Computed values

harmonic transition-state theory on r2SCAN+rVV10//rev-vdW-DF2 gives the surface reaction Ru(CH₃CH(CH₂)CH₃)Cl₃(ads) → RuCl₃(ads) + CH₃CH(CH₂)CH₃(ads) on Al-terminated RuAl(100) (remark: the same calculation in rev-vdW-DF2 missed its lab check on barriers; a bond is so stretched that an adsorbate may be little more than its pieces) a log10(k_rev/s⁻¹) at 300 °C, per site at unit coverages of 4.1.

harmonic transition-state theory on rev-vdW-DF2 predicts that the reaction Al(CH3)Br2* → AlBr2* + CH3* on W(110) (remark: this method missed its lab check on barriers; a bond is so stretched that an adsorbate may be little more than its pieces; only an estimate, as no saddle converged; a reactant or product has no intact minimum) has a log10(k_rev/s⁻¹) at 300 °C, per site at unit coverages of -7.1.

harmonic transition-state theory on optB88-vdW//rev-vdW-DF2 gives the reaction Al(CH3)(Cp)* → Al(Cp)* + CH3* on Al-terminated θ-CuAl2(001) (remark: the same calculation in rev-vdW-DF2 missed its lab check on barriers; the barrier may be far too high, as the path may not begin at the reactant's lowest pose; the path may not begin at the reactant's pose) a log10(k_rev/s⁻¹) at 300 °C, per site at unit coverages of 7.9.

harmonic transition-state theory on optB88-vdW//rev-vdW-DF2 predicts that splitting of chemisorbed TaBr₄ into adsorbed TaBr₃ and a bromine adatom on Si-terminated TaSi₂(101̄2) (remark: the same calculation in rev-vdW-DF2 missed its lab check on barriers; the surface itself rearranges) has a log10(k_rev/s⁻¹) at 300 °C, per site at unit coverages of 7.1.

harmonic transition-state theory on optB88-vdW//rev-vdW-DF2 predicts that the reaction CH3C(CH3)NC* → CH3C(CH2)NC* + H* on Ni/Si-terminated NiSi(111) precovered with 13.0 Si per nm² (1.16 nm² cell) (remark: the same calculation in rev-vdW-DF2 missed its lab check on clean surfaces' barriers; the surface itself rearranges) has a log10(k_rev/s⁻¹) at 300 °C, per site at unit coverages of 4.6.

harmonic transition-state theory on rev-vdW-DF2 gives MoF₆* + Zn* -> MoF₅* + ZnF* on Mo (110) (remark: this method missed its lab check on barriers; only an estimate, as no saddle converged; further bonds break past the saddle) a log10(k_rev/s⁻¹) at 300 °C, per site at unit coverages of -4.5.

harmonic transition-state theory on optB88-vdW//rev-vdW-DF2 predicts that the reaction AlH2(Me-amd)* → AlH(Me-amd)* + H* on Al/Rh-terminated RhAl(110) (Me-amd: N,N'-dimethylacetamidinate) (remark: the same calculation in rev-vdW-DF2 missed its lab check on barriers) has a log10(k_rev/s⁻¹) at 300 °C, per site at unit coverages of 12.6 and a log₁₀ of the surface reaction probability per collision from the gas phase at 300 °C of 0.0.

harmonic transition-state theory on r2SCAN+rVV10//rev-vdW-DF2 predicts that the reaction SiCl2I2* → SiCl2I* + I* on Co/Si-terminated CoSi(100) (remark: the same calculation in rev-vdW-DF2 missed its lab check on barriers; the slab's lower magnetic state isn't used) has a log10(k_rev/s⁻¹) at 300 °C, per site at unit coverages of -3.0 and a log₁₀ of the surface reaction probability per collision from the gas phase at 300 °C of 0.0.